DFT results

Within GGA-PBEsol, NiPtAl (I4mm, #107) is found to have an elastic modulus C13 of 184.1 GPa, an elastic modulus C33 of 241.7 GPa, an elastic modulus C44 of 116.2 GPa, a directionally averaged bare plasma frequency of 5.688 eV, a basal-plane Drude plasma energy ħω_p of 5.615 eV and an intraband plasma frequency ωp (E ∥ c) of 5.833 eV.